At the GLLB-SC level, PdSrCl6 (R-3m, No. 166) (remark: doubtful) shows an electron band mass of 0.35 m0. At the DFT (PBEsol) level, Sr2IrNi (R3m) shows an average DOS within approximately ±0.2 eV of the Fermi level of 1.248 states/eV per atom and a mean carrier speed at the Fermi energy of 2.131 10⁵ m/s. At the AM05+SOC level, PtCo2Nb (Fm-3m, No. 225) shows an average DOS within approximately ±0.2 eV of the Fermi level of 1.523 states/eV per atom, a largest local spin magnetic moment μ_spin of 0.565 Bohr magnetons and a largest single-atom μ_orb (magnitude) of 0.030 Bohr magnetons. At the MACE-MPA-0 (machine-learned potential) level, Sn2HfO6 (P-31m, No. 162) shows a bulk modulus of 182 GPa.